Simulation summary

With r²SCAN+rVV10, we obtain for tetragonal La2BeSb4 [P-4m2, no. 115] a magnitude of e²qQ/h at the Be site of 0.155 MHz and a highest-frequency Be NQR line of 0.078 MHz.
With r²SCAN+rVV10 shifted to the HSE06 gap, we obtain for Fr2Pb2O3 [I213] an α_direct at λ = 589 nm of 0.00 per μm and an ideal solar cell efficiency η (thickness L = 0.5 μm, direct absorption) of 11.9 %.
With r2SCAN, we obtain for trigonal Ba3Au4Zn2Al2 [P-3m1, no. 164] a computed band-gap energy (incl. SOC) of 0.00 eV.
With r²SCAN+rVV10, we obtain for rhombohedral CsZn2PuBr8 [R-3, no. 148] an electron DOS effective mass of 16 m₀, an effective density of states in the conduction band at 300 K of 1.6e+21 per cm³, an energy of the next same-spin conduction band above the lowest conduction band of 0.00 eV, a separation between E_c↑ and E_c↓ of 1.64 eV, a m*_DOS,h of 16 m₀ and an effective DOS N_v (T = 300 K) of 1.7e+21 per cm³.
With r2SCAN, we obtain for trigonal RbTlRhF6 [P312, no. 149] an in-plane (ab) hole effective mass of 17 m₀.
Calculations on BeS [P-3m1] with r²SCAN+rVV10 yield a mean atomic volume of 16 Å3/atom.
With r²SCAN+U, we obtain for Co3OF5 [Cm] an effective hole mass along a direction tilted 4° from the normal to the b–c plane of 11 m₀, a m_h* along b of 23 m₀ and a hole effective mass m_h* at 4° from [001] of 28 m₀.
Calculations on tetragonal SmRh2Ge2 [I4/mmm, no. 139] with r2SCAN yield a reflectance at 450 nm of 42 %, a reflectance at 550 nm of 46 %, a reflectance at 633 nm of 52 % and a reflectance at 650 nm of 53 %.
With r2SCAN, we obtain for rhombohedral Sc3Co8Ga [R3m, no. 160] a DOS at the Fermi level of 1.00 per eV per atom.
Calculations on Rb2TcI2Cl4 [I4/mmm] with r²SCAN+rVV10 yield a Néel temperature T_N of 41 K, a mean-field estimate of the ordering temperature of 55 K, a Weiss temperature of -69 K, an energy width of the spin-wave spectrum of 11 meV, a fastest spin-wave speed of 8.2 km s⁻¹ and a lowest magnon velocity of 5.4 km s⁻¹.
Calculations on cubic MgHfPt2 [Fm-3m, no. 225] with r2SCAN yield an Im ε_inter at ħω = 3 eV of 7.0 and an Im ε_inter at ħω = 5 eV of 9.2.
With r²SCAN+rVV10, we obtain for rhombohedral K4TlCe3Se8 [R-3m, no. 166] a size of the spin moment per cerium atom with spin-orbit interaction included of 0.78 Bohr magnetons and a total spin moment (SOC included) of 2.36 μB per formula unit.
With r2SCAN, we obtain for cubic BaSrAgGe [F-43m, no. 216] a 5p orbital population per Ba atom (occupied states) of 6.0, a normalized first moment of the occupied Ba 5p projected density of states about E_F of -13.38 eV, a 4d orbital population per Ag atom (occupied states) of 9.9, a normalized first moment of the occupied Ag 4d projected density of states about E_F of -4.44 eV, a 4s orbital population per Ge atom (occupied states) of 1.8 and a normalized first moment of the occupied Ge 4s projected density of states about E_F of -7.24 eV.
With r2SCAN, we obtain for tetragonal PdPt5P [P4/mmm, no. 123] a computed bandgap of 0.0 eV.
Calculations on tetragonal lutetium pyrosilicate [P43212, no. 96] with r2SCAN yield a bandgap pressure coefficient α_P of 33.8 meV/GPa, a computed volumetric deformation potential of the energy gap of -5.78 eV, a computed dE_g^dir/d ln V of -5.88 eV and a bulk modulus of 171 GPa.
With HSE06, we obtain for monoclinic Sc6SiSe2S3 [C2/m, no. 12] a computed bandgap of 0.0 eV.
Calculations on rhombohedral La4ON2 [R-3m, no. 166] with r²SCAN+rVV10 (remark: elastically unstable) yield a density of 6.72 g/cm^3.
Calculations on cubic HfTaCr4 [F-43m, no. 216] with r2SCAN yield an unscreened Drude ħω_p of 4.48 eV, a lowest plasmon energy ħω_pl of 10.20 eV, a solar absorptance of an opaque sample of 38 %, a luminous transmittance of a 10 nm thick film of 9 % and a mean ε2 over 800–2500 nm (interband only, no Drude term) of 28.
With r²SCAN shifted to the HSE06 gap, we obtain for orthorhombic NiGeS [Pca21, no. 29] a long-wavelength refractive index of 4.79, an optical permittivity ε_opt of 22.9, a refractive index at 589 nm of 5.63, a zero-frequency electronic birefringence Δn(0) of 0.030, a birefringence (λ = 589 nm) of 0.777 and a direct absorption edge (α = 1 μm⁻¹) of 0.88 eV.
Calculations on Au4GaSn2Sb [P2/m] with r2SCAN (remark: elastically unstable) yield an elastic stiffness constant C46 of 24.0 GPa.
With r2SCAN, we obtain for tetragonal Rh2ZnSn [P4/mmm, no. 123] a d_NN(Rh–Sn) of 2.70 Å and a d_NN(Rh–Zn) of 2.70 Å.
Calculations on rhombohedral VMn4Co10Si5 [R-3m, no. 166] with r2SCAN yield a magnetization M of 1.1 μ_B/atom.
Calculations on tetragonal Y2Rh4GaSi3 [P-4m2, no. 115] with r2SCAN yield a reflectance at 450 nm of 48 %, a reflectance at 550 nm of 47 %, a reflectance at 633 nm of 53 % and a reflectance at 650 nm of 54 %.
With r²SCAN shifted to the HSE06 gap, we obtain for tetragonal Zr2Pt2AlBi [I-42d, no. 122] a n_⊥c (λ = 589 nm) of 5.50 and a n_c(589 nm) of 5.90.